Simulation summary

According to DFT (PBEsol), Pb$_{4}$ZnS$_{3}$Se$_{2}$ [I4mm] (remark: doubtful: the gap is so narrow that the bands may be inverted) has an electron band mass of 0.21 m₀.
At the r2SCAN meta-GGA level, Ni$_{7}$AuSn$_{8}$ [P-3m1] shows a theoretical density of 9.144 g/cm³, an avg. NN distance r$_{NN}$ of 2.563 Å, a cell parameter a of 8.003 Å, a lattice parameter c of 5.099 Å and an average distance from the Au site to its 8 nearest neighbors of 2.714 Å.
According to rev-vdW-DF2, WSSe [Pm] (+2.25% uniaxial strain along [001]) (remark: doubtful) has an electron band mass of 0.52 m₀.
At the DFT (PBEsol) level, WPd12 [Im-3] shows a near-Fermi-level density of states (DOS, window half-width ≈ 0.4 eV) of 1.126 states/eV per atom, an arithmetic mean of the Voigt and Reuss shear moduli of 58.24 GPa, a VRH-averaged elastic modulus E of 158.7 GPa, a C11 of 287.4 GPa, a C12 of 145.4 GPa and a C44 of 51.00 GPa.
At the DFT (PBEsol) level, NbVS$_{5}$ [P4/nmm] shows a calculated bandgap energy of 0.00 eV.
According to PET-OMat-S (machine-learned potential), Sc2MnIr2NiAl2 [P-4m2] has a bulk modulus of 135 GPa.
At the SCAN level, Na$_{3}$ScCl$_{6}$ [R3] (on the lattice of Na3LuCl6) (remark: doubtful) shows a reciprocal of the direction-averaged inverse hole effective mass of 5.860 m₀.
According to DFT (PBEsol), KAgCl$_{3}$ [R-3c] (+1.6% biaxial strain in the (0001) plane) has a mean atomic volume of 25.1 Å3/atom.
At the DFT-LDA level, ordered NiGe$_{0.5}$Si$_{0.5}$ [P4/nmm] (+1.5% biaxial strain in the (001) plane) (remark: doubtful) shows a near-Fermi-level density of states (DOS, window half-width ≈ 0.2 eV) of 0.311 states/eV per atom.
According to MS1, PbN3Cl [P21/m] has a median optical transition energy of 5.571 eV.
According to HSE06 hybrid DFT, HfRu$_{4}$Zn$_{2}$Ge [P4/mmm] has a bulk modulus of 216 GPa.
At the DFT-LDA level, TiCu$_{3}$ [Fm-3m] shows a near-Fermi-level density of states (DOS, window half-width ≈ 0.2 eV) of 0.774 states/eV per atom and a mean magnitude of the group velocity on the Fermi surface of 3.259 10⁵ m/s.
At the rev-vdW-DF2 level, TiMo$_{2}$S$_{8}$ [C2/m] shows a mean atomic volume of 20.8 Å3/atom.
According to DFT (PBEsol), In6AlSb7 [R3] has a C44 of 18.25 GPa, a ν (Hill average) of 0.295, an empirically predicted hardness H$_{V}$ of 3.110 GPa, a polycrystalline P-wave velocity of 3.590 km/s, a v$_{t}$ (polycrystal) of 1.935 km/s and a Debye temperature (elastic) of 198.9 K.
According to HSE06 hybrid DFT, HgZnSSe [P2/m] (on the lattice of CdZnSSe) has a calculated bandgap energy of 0.00 eV.
According to DFT (PBEsol), Sr$_{2}$CaSe$_{3}$ [Cmcm] (+3.38% shear strain between [001] and [010]) has a calculated smallest valence-to-conduction band gap at the same k-point of 1.752 eV.
At the B1WC level, SO$_{2}$ [Aea2] (-1% uniaxial strain along [010]) shows a calculated bandgap energy of 4.40 eV.
According to r2SCAN meta-GGA, LiAgIn$_{2}$Se$_{4}$ [I-4] has a Debye temperature (elastic) of 186.9 K.
According to PBEsol+DMFT, orthorhombic CrI$_{2}$ has a calculated bandgap energy of 1.33 eV.
According to PET-OMat-S (machine-learned potential), Cd$_{2}$Sn$_{2}$STe$_{3}$ [P4mm] has a lowest optical-branch frequency at the BZ center (negative for an imaginary mode) of -72.15 cm-1.
At the r2SCAN meta-GGA level, La$_{4}$In$_{5}$Te$_{13}$ [Pbam] shows a ΔE$_{f}$ of -1.06 eV atom⁻¹.
At the r2SCAN+D3(BJ) level, C$_{16}$H$_{4}$Cl$_{4}$N$_{4}$ [P-1] shows an electron band mass of 4.12 m₀.
At the DFT (PBEsol) level, Ir$_{3}$Ni$_{2}$ [I4/mmm] (on the lattice of Ir3Rh2) shows a near-Fermi-level density of states (DOS, window half-width ≈ 0.2 eV) of 1.621 states/eV per atom.
At the r2SCAN+D3(BJ) level, Zr$_{3}$PtS$_{6}$Se$_{2}$ [P3m1] (-3% biaxial strain in the (0001) plane) shows a ΔE vs. the undeformed cell of 23.38 meV/atom and an average in-plane stress (tensile positive) of -5.645 GPa.
According to PET-OMAD-S (machine-learned potential), BaSrPt2Si2 [P-6m2] has a C44 of 24.20 GPa, a ν (Hill average) of 0.364, a polycrystalline P-wave velocity of 3.707 km/s, a v$_{t}$ (polycrystal) of 1.712 km/s and a Debye temperature (elastic) of 199.8 K.
According to PET-OMat-S (machine-learned potential), NiLi$_{6}$ [R-3m] has a ΔE$_{f}$ of 0.05 eV atom⁻¹.
According to r2SCAN+D3(BJ), C$_{3}$Se$_{8}$ [P-1] (at 0.5 GPa) has a calculated smallest valence-to-conduction band gap at the same k-point of 1.380 eV.
According to PET-OMat-S (machine-learned potential), Ba8Te3SeH8 [C2/m] has a mean atomic volume of 26.8 Å3/atom.
According to MN12-SX, InGa$_{4}$P$_{2}$As$_{3}$ [Imm2] has a calculated bandgap energy of 1.19 eV.
According to DFT-LDA, HfSeHBr [R3m] has a ΔE$_{f}$ of -1.33 eV atom⁻¹.
According to HSE06 hybrid DFT, In$_{4}$SiS$_{3}$ [P2/c] has a near-Fermi-level density of states (DOS, window half-width ≈ 0.4 eV) of 0.204 states/eV per atom.
According to HSE06 hybrid DFT, Li$_{2}$HPS$_{4}$ [P1] has a calculated bandgap energy of 3.70 eV.